Q: What does r²SCAN with HSE06 band edges give for an Al-for-Si substitution in tetragonal GeSiS$_4$ (I$\bar{4}$) (growth conditions giving the lowest defect formation energy) (remark: further charges may be stable)?
A: The formation energy with Fermi level in mid gap is 0.35 eV.

Q: What does HSE06 give for the random-alloy phase of Zn$_{0.511}$Mg$_{0.489}$Te (F$\bar{4}$3m)?
A: The calculated band gap is 2.68 eV.

Q: What does r²SCAN+U give for the (100) surface of murdochite-type Ni6MnO8 (Fm-3m) (ending in Ni2MnO4 over O, from the bulk band edges)?
A: The electron affinity is 3.63 eV.

Q: What does r2SCAN give for the (110) surface of Ca3SiO (Imma) (ending in half a plane of CaSi over Ca, from the bulk band edges)?
A: The ionization potential is 2.44 eV.

Task: estimate the r²SCAN+rVV10 with HSE06 band edges result for As on S's site in InSiS3 (C2/m) (site 4i at 0.43 0 0.74).
Answer: unpaired electrons (charge +3) 0.00, unpaired electrons (charge +1) 0.00, unpaired electrons (charge 0) 1 and unpaired electrons (charge -1) 0.00

Task: estimate the r2SCAN result for the dilute limit of Si doping in hexagonal Pt$_2$Sn$_3$ (P6$_3$/mmc) (remark: it replaces Sn; with a chemical potential of -0.13 eV for the replaced atom).
Answer: heat of solution from its element -0.07 eV

Q: What does r²SCAN+rVV10 with HSE06 band edges give for a N-for-Se substitution in monoclinic Ba$_2$P$_2$Se$_6$ (P2$_1$/c) (Wyckoff position 4e at (0.15, 0.2, 0.96))?
A: The zero phonon line (electron capture at charge 0) is 2.23 eV, the relaxation energy (electron capture at charge 0) is 0.79 eV, the mean phonon energy (electron capture at charge 0) is 40 meV, the classical barrier to nonradiative capture (electron capture at charge 0) is 0.66 eV, the emission peak if radiative (electron capture at charge 0) is 1.44 eV and the emission width at 300 K (electron capture at charge 0) is 0.52 eV.

Q: What does r²SCAN+rVV10 give for the (100) surface of KAgSe (P4/nmm) (ending in KAgSe over KAgSe, from the bulk band edges)?
A: The ionization potential is 3.95 eV.

Q: What does r2SCAN give for the (110) surface of orthorhombic PtGe$_2$ (Pnnm) (top layer Ge, then Ge and 2 Pt)?
A: The outer atoms move out from slab middle (Ge) is -0.65 Å.

Task: estimate the r²SCAN with HSE06 band edges result for S_i in DyPS4 (I41/acd) (remark: further charges may be stable; 4f levels left out).
Answer: transition level above valence band (+2/0) 0.87 eV, transition level below conduction band (+2/0) 2.34 eV, transition level above valence band (0/-2) 2.48 eV and transition level below conduction band (0/-2) 0.73 eV

Task: estimate the HSE06 result for the (010) surface of orthorhombic MgCd$_2$Se$_3$ (Imm2) (top layer CdSe, then MgSe, from the bulk band edges).
Answer: electron affinity 4.48 eV

Task: estimate the HSE06 result for the (20$\bar{1}$) surface of monoclinic Ba$_2$Ta$_6$O$_{15}$(TeO$_3$)$_2$ (C2/m) (top layer half a layer of O, then 3 O, from the bulk band edges).
Answer: ionization potential 7.70 eV